Calculated properties

At the DFT (PBEsol) level, chalcopyrite AgGaS2 (I-42d) shows a ΔE_f of -0.52 eV/atom. In the lab, AgGaS2 (I-42d) shows a formation enthalpy of -302.8 kJ/mol (298 K, EMF).
At the DFT (PBEsol) level, Bi4CuFe3Te4 (Pm, No. 6) (remark: not the ground state) shows a ΔE_f of 0.30 eV/atom.
According to PET-MAD-S 1.6 (machine-learned potential), BiGaInAs (P-4m2, No. 115) ((2,2) superlattice) has a ΔE_f of -0.17 eV/atom.
At the DFT (r2SCAN) level, NaLiPbGeBr3Cl3 (R3) (1 + 1 superlattice) shows a ΔE_f of -1.39 eV/atom.
At the DFT (r2SCAN) level, GaAlNi4Si2Ge4 (P1, No. 1) ((1,1) superlattice) shows a ΔE_f of -0.26 eV/atom.
According to MS-PBEl, W2Ta (Fd-3m, No. 227) has a ΔE_f of 0.08 eV/atom.
According to DFT (r2SCAN), ZnCaOS (P63mc, No. 186) has a ΔE_f of -2.11 eV/atom.
According to DFT (r2SCAN), PtAuAl (Cmme) (2 + 2 superlattice) has a ΔE_f of -0.58 eV/atom.
According to PET-OMAD-S (machine-learned potential), Cs3RbK2BiAs (P3m1) (2 + 2 superlattice) has a ΔE_f of -0.34 eV/atom.
According to DFT (PBEsol), PbPdSe (Pca21, No. 29) has a ΔE_f of -0.37 eV/atom.
At the DFT (PBEsol) level, TiCd (P4/nmm) shows a ΔE_f of -0.08 eV/atom.
At the RPA@r2SCAN level, BiZnCaH (P3m1, No. 156) shows a ΔE_f of -0.47 eV/atom.